r2SCAN predicts that cubic Ru7Si8 in Pm-3m, #221 has a calculated band-gap energy of 0.00 eV. r2SCAN+U predicts that orthorhombic ZnNi2GeO5 in Imma, #74 has a calculated E_g (direct) of 2.09 eV. r2SCAN gives orthorhombic PaNiAg4 in Cmcm, #63 an average volume per atom of 18.0 Å3/atom. r2SCAN predicts that hexagonal Mn4B3N in P-6m2, #187 has an average volume per atom of 8.3 Å3/atom. r2SCAN+rVV10 gives trigonal ZnSnO in P3m1, #156 a ρ of 6.58 g/cm3, an energy above the convex hull of competing phases of 34 meV per atom, a cohesive energy per atom of 3.74 eV/atom and an electronic DOS g(E_F) of 0.16 per eV per atom. r2SCAN predicts that hexagonal VN in P-62m, #189 has an enthalpy of formation of -1.19 eV/atom. Experimentally, VN (face centred cubic, Fm-3m) has a formation enthalpy of -218 kJ/mol. r2SCAN+rVV10 predicts that orthorhombic ZnSeF6 in Pnma, #62 has a net spin moment of 0.00 Bohr magnetons per atom. r2SCAN gives orthorhombic Sr3Y2Si3 in Pbam, #55 an enthalpy of formation of -0.50 eV/atom.